DFT results

| formula | symmetry | system | method | result |
|---|---|---|---|---|
| ordered HfSn<sub>0.5</sub>Ge<sub>0.5</sub>O<sub>4</sub> | Immm | +2.4% uniaxial strain along [100], other dimensions held | PBEsol | strain energy per atom 8.795 meV per atom; tension-positive uniaxial stress 10.35 GPa |
| ordered Sn<sub>0.5</sub>Ge<sub>0.5</sub>O<sub>2</sub> | P2/c | -1% biaxial strain in the (001) plane | PBE | strain energy per atom 2.392 meV per atom; mean in-plane normal stress in the tension-positive convention -3.350 GPa |
| Ga<sub>2</sub>AlP<sub>3</sub> | P3m1 | +2.4% uniaxial strain along [1-100] | PET-OMat-S (machine-learned potential) | strain energy per atom 4.582 meV per atom; tension-positive uniaxial stress 2.951 GPa |
| InF<sub>3</sub> (indium trifluoride) | Pm-3m | -3.6% biaxial strain in the (001) plane, other dimensions held | LDA | strain energy per atom 44.85 meV per atom; mean in-plane normal stress in the tension-positive convention -12.75 GPa |